Simulation summary

We ran r2SCAN on a Ga atom (bonded to 4 O; 3.56 Å from the defect) at an O vacancy holding one H (charge -1; as H on metal; the missing O was bonded to 2 In and 1 Ga; nearest metals In at 2.0 Å, In at 2.3 Å, Ga at 2.4 Å, Ga at 3.0 Å and Zn at 3.5 Å) in amorphous InGaZnO_x (In/Ga/Zn molar ratio 3/1/2) (remark: not checked against measurements; a learned potential made the glass; metals trap two of the electrons, and in HSE06 such forms are almost never as stable as charge +1; without the cell's charged background, about 0.2 eV higher per unit of positive charge; with the core hole its sign may differ) and found that its Ga 1s XPS binding energy shift (initial-state approximation) referenced to the mean of all Ga sites in the defect-free film is -0.20 eV and its defect-induced initial-state shift in the Ga 1s binding energy of the same atom is -0.01 eV.
We ran B2GP-PLYP-D3(BJ)//ωB97X-D3(BJ) on the gas-phase ion-pair formation e⁻ + GeCl3(dmp) → GeCl3⁻ + dmp⁺ (rearranged) + e⁻ (dmp: 3-dimethylaminopropyl) (remark: not checked against measurements) and found that its thermochemical threshold at 0 K is 4.55 eV.
When the gas-phase reaction PH3 + H2O → PH2(OH) + H2 is calculated with transition-state theory on PBE0-D3(BJ) (remark: not checked against measurements; the barrier from the reactants' complex may be much higher), the log10 of the effective first-order rate constant in s⁻¹ for 100 Pa of coreactant at 200 °C is -25.8, the log10 of the effective first-order rate constant in s⁻¹ for 100 Pa of coreactant at 300 °C is -20.7 and the log10 of the effective first-order rate constant in s⁻¹ for 100 Pa of coreactant at 400 °C is -17.1.
We ran DD-PBE0 on HSE06 geometries on Nb in an interstitial position (Nb_i) in diamond cubic Si (charge +2, spin 3/2, about Td symmetry, nucleus: Si with 4 Si at 2.35 to 2.36 Å, 5.96 Å from the atom with the most spin, mean of 12 alike) (remark: sensitive to the k-mesh; the isotropic part lacks core polarization) and found that its isotropic ²⁹Si hyperfine parameter A_iso is -1.96 MHz and its A_dip(²⁹Si) (A∥ = A_iso + 2A_dip) is -0.40 MHz.